r2SCAN predicts that tetragonal Ag2CuHf (space group P4/nmm) (remark: the magnetic order is undecided) has a largest local moment of 0.13 μ_B, a magnetization of 0.02 T and an unsigned degree of spin polarisation at E_F of 3 %. r2SCAN predicts that monoclinic AuMnSi2 (space group P21/m) has a largest local moment of 2.47 μ_B, a magnetization of 0.00 T, an unsigned degree of spin polarisation at E_F of 0.00 % and a FM stabilisation energy against the most favourable competing order of -63 meV per magnetic atom.